Simulation summary

A C atom (in a molecule with no bond to the surface; bonded to H, N and C; one of 2 alike) of intact adsorbed pyridine on α-cristobalite SiO2(101) with 4.9 single silanols per nm² (coverage 0.61 per nm²) was studied in r2SCAN+rVV10, where its r(C-H) equals 1.08 Å, its r(C-N) equals 1.34 Å, its internuclear distance of the carbon-carbon bond equals 1.39 Å and its Δz above the uppermost heavy atom of the adsorbate-free surface equals 1.3 Å.

A C atom (bonded to 3 H and Si; one of 3 alike) of intact adsorbed SiHMe3 on bare Si(100), with buckled dimers (p(2×2)) (coverage 0.85 per nm²) was studied in r2SCAN+rVV10, where its r(C-H) equals 1.09 Å, its r(C-Si) equals 1.85 Å and its Δz above the uppermost heavy atom of the adsorbate-free surface equals 2.4 Å.